First-principles data

* ZrMoN2 (space group P63/mmc, no. 194), no spin: r2SCAN meta-GGA volume 11.0 Å³/atom
* MoIn31Sn16S16 (space group P2, no. 3): r2SCAN+rVV10 volume 30.2 Å³/atom
* Ag4P2S7 (space group C2/c, no. 15): r2SCAN+rVV10 bulk modulus 39 GPa
* germanium ditelluride (space group I-42d, no. 122), Vac_Te[0], Te-rich: r2SCAN+rVV10 formation energy 1.15 eV
* Ba2Ag3In (space group Cm), (11-2) surface: r2SCAN meta-GGA surface energy 0.53 J/m2
* BaCuScTe3 (space group Cmcm, no. 63), no spin: r2SCAN meta-GGA volume 29.6 Å³/atom
* HfNiAl (space group P-62m, no. 189): r2SCAN+rVV10 formation energy -0.67 eV/atom
* MgCdSi2As4 (space group I-4, no. 82): QSGW with the vertex band gap by QSGW with the vertex 2.21 eV, least direct gap by QSGW with the vertex 2.23 eV
* (20-1)-oriented Ga4SnO8 surface (space group C2/m, no. 12): the study of adsorption in HSE06+D4 (starting from r2SCAN's structures) adsorption energy of OH by HSE06+D4 1.57 eV
* Cd2Ge2AsP3 (space group C2, no. 5), Ge_As: the study of a defect (r2SCAN, against HSE06's band edges) defect's formation energy in mid-gap, under the growth that favours it 0.83 eV, defect's formation energy in mid-gap on its cheapest site, under the growth that favours it 0.83 eV
* Au3In20CrSe32 (space group Fmm2, no. 42): r2SCAN+rVV10 shear modulus 15 GPa, Young's modulus 39 GPa
* (100)-oriented Sr3Cu2Ga3 surface (space group C2/m, no. 12): r2SCAN meta-GGA surface energy 0.58 J/m2
* RbAu3Se2 (space group P-3m1, no. 164): r2SCAN meta-GGA electronic permittivity by r2SCAN 6.59
* WAlSi (space group P3212, no. 153): r2SCAN, from the Fermi surface mean plasma frequency 3.17 eV
* (103)-oriented CeZnGeO surface (space group P4/nmm, no. 129): r2SCAN meta-GGA work function 3.88 eV
* ordered W0.125Mo0.875Se2 (space group Cm, no. 8): r2SCAN+rVV10 volume 20.7 Å³/atom